Compound; System; Method; Remark; Bader charge of that O [e]
oxygen interstitial in a-Ga2O3; total charge -1, r(O–Ga) = 1.87 Å, 1.94 Å, 2.09 Å; DFT-r2SCAN; a learned potential made the glass; -1.05